Computed values

Compound  Space group  Case  Functional  Cell volume per atom [A^3/atom]
IrRuSr$_{4}$O$_{8}$  C2/m, no. 12  biaxially strained by -1% in the (010) plane  SevenNet-0 (machine-learned potential)  14.1